Simulation summary

| Crystal | Space group | Case | Functional | Remark | Result |
|---|---|---|---|---|---|
| Mg4Ag3 | I4/mmm | - | DFT-PBEsol | - | mean atomic volume 18.3 Å³/atom |
| Mg2Cd3Se2Te3 | Imm2, orthorhombic | (100)-oriented surface, 8.9 Å thin film | DFT-HSE06 | doubtful: the cells may differ in a second way, such as a distortion that only some of them made, so their differences needn't come from the stated change | conduction band minimum below the vacuum level 3.65 eV |